Calculated properties

compound; space group; system; lab value; method; remark; result
RbCrVCl6; #163; +1.5% equibiaxial strain in (0001), other strain components zero; -; GGA-PBEsol; -; "largest single-site spin moment (m_max) 2.947 μ_B; strain energy 2.490 meV per atom; mean biaxial stress (tension positive) 0.964 GPa"
C9H7Sb3; #2; -; -; r2SCAN+D3(BJ); -; calculated E_gap 0.0 eV
Sc3YN2; P63/mmc; at 6 GPa; -; GGA-PBEsol; -; DOS near E_F (about ±0.4 eV) 0.668 states/eV per atom
strontium zirconate; #167; -; SrZrO3 (Pnma): formation enthalpy -1767.3 kJ/mol (298 K); RPA@r2SCAN; -; ΔE_f -3.6 eV per atom
Au4CoSn2S7; #5; -; -; ωB97X; not the ground state; total magnetic moment per atom 0.2 Bohr magnetons per atom
La3Cu2Ga4; #12; -; -; r2SCAN meta-GGA; -; calculated E_gap 0.0 eV
Mg2Ti2Ir2InAl; P-4m2; +1% biaxial strain in the (001) plane, other dimensions held; -; LAK; -; calculated minimum direct band gap 1.193 eV
C4MnNS5; #15; at 4 gigapascals; -; rVV10; -; "length of lattice vector a 12.05 Å; b 6.720 Å; unit-cell edge length c 10.35 Å; crystal density 2.333 g/cm³; average nearest-neighbor distance 1.561 Å; distance from manganese to the closest atom in its first coordination shell 1.698 Å"
RbSbSeTe; #160; -; -; HSE06 hybrid DFT; -; "crystal density 5.066 g/cm³; average nearest-neighbor distance 3.083 Å; length of lattice vector a 4.347 Å; unit-cell edge length c 24.87 Å; average nearest-neighbor distance at the 6-coordinate Rb site 3.559 Å"
Y3Ni3Sn; #63; -; -; MACE-MPA-0 (machine-learned potential); -; compression modulus 82 GPa
TiRhCoCd; #216; -; -; HSE06 hybrid DFT; -; calculated E_gap 0.0 eV
Sb8O8Te3S; P4/mmm; -; -; r2SCAN meta-GGA; -; DOS near E_F (about ±0.4 eV) 0.127 states/eV per atom